Compound  Symmetry  Theory  Remark  Enthalpy of mixing ΔH_mix from the Pm end members MgCd3Se2Te2 and MgCd3Se2S2 [meV atom⁻¹]
Cd3MgSe2TeS  Pm, monoclinic  LAK  doubtful: it includes the strain energy of another functional's geometry  7.707
Mg2Cd6Se4TeS3  Cm  LAK  doubtful: it includes the strain energy of another functional's geometry  4.742